First-principles data

[r2SCAN meta-GGA] hexagonal Ba3IrN3 (P6_3/m): net moment = 0.00 μB per atom
[r2SCAN meta-GGA] cubic Ti4O3N (Pm-3m): net moment = 0.03 μB per atom
[r2SCAN+U] monoclinic ordered W0.5Mo0.5O3 (C2): net moment = 0.00 μB per atom
[r2SCAN meta-GGA] GaO (Aea2): net moment = 0.00 μB per atom
[r2SCAN meta-GGA] orthorhombic NaCoPtO4 (Pnma): net moment = 0.00 μB per atom
[r2SCAN meta-GGA] PtAuAl4 (P4/mmm): net moment = 0.00 μB per atom
[r2SCAN meta-GGA] Re2Os4Ir (P63/mmc): net moment = 0.00 μB per atom
[r2SCAN meta-GGA] Ba3SnO (P63/mmc): net moment = 0.00 μB per atom
[r2SCAN meta-GGA] monoclinic SrGa2P2 (P2/m): net moment = 0.00 μB per atom
[rev-vdW-DF2] orthorhombic PtSi2 (Cmce): net moment = 0.00 μB per atom
[r2SCAN+U] HfV3O9 (Cc) (remark: the magnetic order is undecided): net moment = 0.08 μB per atom
[vdW-DF-cx] ReNBr2 (Imm2): net moment = 0.00 μB per atom
[r2SCAN+rVV10] monoclinic CsW(O2)F5 (C2): net moment = 0.00 μB per atom
[r2SCAN meta-GGA] orthorhombic Cs4Cu2Cd5S8 (Pnc2): net moment = 0.00 μB per atom
[r2SCAN+rVV10] monoclinic TaS3 (C2/m): net moment = 0.00 μB per atom
[r2SCAN meta-GGA] CaVO2 (R-3m): net moment = 0.00 μB per atom
[r2SCAN meta-GGA] inverse spinel MgIn2O4 (Imma): net moment = 0.00 μB per atom
[r2SCAN meta-GGA] orthorhombic HfBi (Pnma) (remark: the magnetic order is undecided): net moment = 0.10 μB per atom
[HSE06 hybrid DFT] hexagonal Al4Rh2O9 (P6_3/mcm): net moment = 0.00 μB per atom
[r2SCAN+rVV10] cubic Ru3In2Sb5 (I-43m): net moment = 0.00 μB per atom
[r2SCAN meta-GGA] Ti2TaSb (P42/mmc) (remark: the magnetic order is undecided): net moment = 0.41 μB per atom
[r2SCAN+rVV10] tetragonal Li2HgSiSe4 (P-42m): net moment = 0.00 μB per atom
[r2SCAN meta-GGA] tetragonal Ir2Al3 (P-4c2): net moment = 0.00 μB per atom
[r2SCAN+rVV10] tetragonal BaPdF4 (P4_2/mmc): net moment = 0.00 μB per atom